## V₃KRb₂Cl₁₈ (Imm2, orthorhombic)
r2SCAN meta-GGA results
remark: doubtful: it includes the strain energy of another functional's geometry
alloy formation enthalpy from the F-43m parent compounds KVCl₆ and RbVCl₆: 0.089 meV/atom